First-principles data

Calculations on C2* on O-precovered Ru(10-15), 8.9 O nm⁻² (1.35 nm² cell) with optB88-vdW//rev-vdW-DF2 (remark: the same calculation in rev-vdW-DF2 missed its lab check on clean surfaces; the layer rearranges into a higher form than its reference, and a lower one may exist; the search may have missed a lower arrangement of the layer) yield a formation energy (reference species: CH4(g), H2(g)) of 3.29 eV and a ΔE_ads relative to the clean surface (positive = weaker adsorption) of 1.24 eV.

Calculations on the scandium–lanthanum complex (Sc_Hf–La_Hf) in monoclinic HfO2 (No. 14) (charge -1, spin 1/2, about C1 symmetry, nucleus: Hf with 7 O at 2.01 to 2.32 Å, 2.07 Å from the atom with the most spin) with DD-PBE0 on HSE06 geometries (remark: this charge is never the stable one) yield a N↑ − N↓ in the atom's Voronoi cell of -0.015 electrons.

With G0W0@ωB97X-D3(BJ)//ωB97X-D3(BJ), we obtain for gaseous ZrF4(CO) (name: carbonyltetrafluorozirconium) (remark: not checked against measurements) a vertical ionization energy from occupied level 1 (counted from the HOMO, degenerate levels as one) of 14.5 eV, a vertical ionization energy from occupied level 2 (counted from the HOMO, degenerate levels as one) of 14.9 eV, a vertical ionization energy from occupied level 3 (counted from the HOMO, degenerate levels as one) of 15.4 eV, a vertical ionization energy from occupied level 4 (counted from the HOMO, degenerate levels as one) of 16.0 eV, a vertical ionization energy from occupied level 5 (counted from the HOMO, degenerate levels as one) of 16.9 eV and a vertical ionization energy from occupied level 6 (counted from the HOMO, degenerate levels as one) of 18.2 eV.

With r2SCAN on HSE06 geometries, we obtain for the zinc–magnesium complex (Zn_Al–Mg_Al) in α-Al2O3 (charge +1, spin 3/2, about C1 symmetry, nucleus: O with 3 Al at 1.88 to 1.99 Å and 1 Zn at 2.07 Å, 4.72 Å from the atom with the most spin) a quadrupolar coupling constant χ of oxygen-17 of -4.01 MHz and a N↑ − N↓ in the atom's Voronoi cell of 0.234 electrons.

With rev-vdW-DF2//r2SCAN+rVV10, we obtain for Al(100) slab, initially bare, with I surface coverage of 9.4 atoms per square nanometre (1.27 nm² cell) (remark: a rebuilt layer, which a real surface needn't reach; r2SCAN+rVV10 missed its lab check on level shifts) a surface work function of 5.15 eV and a change in work function from the unmodified surface of 0.71 eV.

Calculations on the silicon–nitrogen complex (Si_Y–N_O) in cubic Y2O3 (No. 206) (charge -1, spin 1/2, on the Y site with 6 O at a mean 2.28 Å, about C1 symmetry, nucleus: O with 4 Y at 2.22 to 2.38 Å, 2.38 Å from the atom with the most spin) with r2SCAN on HSE06 geometries (remark: this charge is never the stable one) yield a quadrupolar coupling constant χ of oxygen-17 of -1.03 MHz and a N↑ − N↓ in the atom's Voronoi cell of 0.060 electrons.

With RPBE, we obtain for diffusion of the pair of substitutional Sb and a vacancy on Si sites along the (112)[1-10] symmetric tilt grain boundary in C11b WSi2 (remark: not checked against measurements) a ΔEm ([1-10]) of 2.99 eV, a ΔEm ([11-1]) of 4.09 eV, a lowest-direction migration energy relative to bulk of 2.01 eV and a migration barrier in the easiest direction minus the bulk's, plus the segregation energy of -0.93 eV.

Calculations on the reaction SiHCl3* → SiHCl2* + Cl* on Ni/Si-terminated NiSi(111) precovered with 1.9 (Cp) per nm² (1.54 nm² cell) with harmonic transition-state theory on RPBE//rev-vdW-DF2 (remark: the surface itself rearranges; the layer rearranges into a higher form than its reference, and a lower one may exist; a lower path, on which other bonds change too, may exist; the saddle is mainly another motion than the bond's breaking; the reactant is unbound in this method, so this means little) yield a log10 kf(200 °C) in s⁻¹ of -4.5, a log10 kf(300 °C) in s⁻¹ of -1.7 and a log10 kf(400 °C) in s⁻¹ of 0.3.

With r2SCAN+rVV10, we obtain for a shorted capacitor of polar (Pca21) Hf0.5Zr0.5O2 (001) on Ti-ended TiN(111) and under Mo(110) (8 cation planes thick, ordered alloy, rock-salt TiN and bcc Mo strained to fit the film, abrupt single-domain model, polarization counted from cubic fluorite, polarized away from the top interface, planes counted from the interface that the polarization points away from) (remark: not checked against measurements; the film became distorted at an interface) a layer-averaged cation Bader charge (cation layer 7) of 2.54 e and a layer-averaged cation Bader charge (cation layer 8) of 1.97 e.

With harmonic transition-state theory on rev-vdW-DF2, we obtain for dissociation of adsorbed AlF3 into AlF2* and F* on Al-terminated ZrAl3(110) (D0₂₃ structure) (remark: this method missed its lab check on barriers) a log10 kf(200 °C) in s⁻¹ of 7.6, a log10 kf(300 °C) in s⁻¹ of 8.6, a log10 kf(400 °C) in s⁻¹ of 9.3, a log10 of the reverse rate constant in s⁻¹ at 300 °C, per site at unit coverages of 10.6 and a log10 of the probability of reaction per surface impingement from the gas at 300 °C of 0.0.

Calculations on the sulfur–platinum complex (S_Si–Pt_Si) in diamond cubic Si (charge -2) with r²SCAN (remark: such values missed their lab check; one k-point can split like atoms by about 0.3 eV; the frozen core may make Si's shifts 10 to 20% too large) yield an initial-state chemical shift of the silicon 2p binding energy for one atom 1.7 Å from the centre of the defect, referenced to the perfect lattice of -0.37 eV, an initial-state Si 2p core-level shift (CLS) in binding energy vs. pristine bulk, mean over 2 atoms 2.2 Å from the defect centre of -0.33 eV, an initial-state Si 2p core-level binding-energy shift relative to the perfect crystal (single atom 3.5 Å from the defect center, lower value of the 2 inequivalent sites at that distance) of -0.70 eV, an initial-state Si 2p core-level binding energy shift relative to the pristine crystal for an atom 3.5 Å from the defect center (higher value of 2 inequivalent site types at that distance) of -0.35 eV, an initial-state Si 2p core-level binding-energy shift relative to the perfect crystal (single atom 3.6 Å from the defect center, lower value of the 2 inequivalent sites at that distance) of -0.68 eV and an initial-state Si 2p core-level binding energy shift relative to the pristine crystal for an atom 3.6 Å from the defect center (higher value of 2 inequivalent site types at that distance) of -0.33 eV.

With LAK on r2SCAN geometries, we obtain for an O atom (bonded to 4 In; 3.09 Å from the defect) at an O vacancy holding two H (charge 0; as two H on metals; the missing O was bonded to 2 In and 1 Ga; nearest metals In at 1.8 Å, Ga at 2.0 Å, In at 2.9 Å, Zn at 3.1 Å and In at 3.3 Å) in amorphous indium gallium zinc oxide with an atomic ratio of In:Ga:Zn = 3:1:1 (remark: such values missed their lab check; a learned potential made the glass; includes a lasting rearrangement of the glass; the sign means little, as η is near 1) a ¹⁷O C_Q of 1.51 MHz.

With DD-r2SCAN, we obtain for a substitutional magnesium impurity at the silicon site in β-SiC (net spin 1 μB at charge -1 and 0 μB at charge -2) a (2−/1−) thermodynamic transition level above the valence band edge of 1.42 eV and a (2−/1−) thermodynamic transition level below the conduction band edge of 1.18 eV.

Calculations on a Zn atom (bonded to 4 O; 3.13 Å from the defect) at interstitial H (charge +1; as a hydroxyl; nearest metals Zn at 2.4 Å, In at 2.5 Å, In at 2.6 Å, In at 2.7 Å and In at 3.0 Å) in amorphous indium gallium zinc oxide with an atomic ratio of In:Ga:Zn = 5:1:6 with r²SCAN (remark: such values missed their lab check; a learned potential made the glass; the structure isn't a minimum in HSE06) yield a ⁶⁷Zn quadrupole coupling constant (C_Q) of 13.9 MHz and an electric-field-gradient (EFG) asymmetry η of 0.88.

Calculations on the recoil ejection of H from the surface of non-crystalline SiO2 with 2.1 O–Si(CH3)3 and 2.1 OH per nm² (kick along the outward normal to the H atom, which has 1 H-O bond to the surface and lies 3.80 Å below the highest atom, 1.45 nm² cell at 0 K) with PBEsol on r2SCAN geometries (remark: not checked against measurements; a learned potential made the glass) yield a neutral H removal energy at frozen geometry of 5.79 eV.

With HSE06-D3(BJ)//r2SCAN+rVV10, we obtain for the etch step (*N)2Si(OH)2 + H2O(g) → (*N)Si(OH)3 + *NH (H2O breaking the Si-N back bond; once the site has reacted with 1 H2O; the site also has a dative bond to *NH2) on β-Si3N4(0001) (OH: 6.0 nm⁻², NH: 6.0 nm⁻²) (1.50 nm² cell) (remark: includes the relief of any strain from the step before; one edge is a state of the slab's back; other bonds change too; the surface is metastable, as it has a lower form) a theoretical thin-slab band gap including surface states with the products adsorbed of 5.03 eV.